## low-density a-InGaZnO4 (ρ = 5.24 g/cm³), In atom (bonded to 5 O; 3.47 Å from the defect) at interstitial H (charge -1; as a hydroxyl; nearest metals Zn at 2.4 Å, Zn at 2.4 Å, Ga at 2.6 Å, In at 2.9 Å and In at 3.5 Å)
DFT-r2SCAN results
remark: not checked against measurements; a learned potential made the glass; it may ionize in a larger cell; metals trap two of the electrons, and in HSE06 such forms are almost never as stable as charge +1; without the cell's charged background, about 0.2 eV higher per unit of positive charge; with the core hole its sign may differ
initial-state In 1s binding-energy shift (relative to its element's mean in the defect-free film): 0.03 eV
initial-state In 1s binding-energy shift (relative to the same atom without the defect): -0.18 eV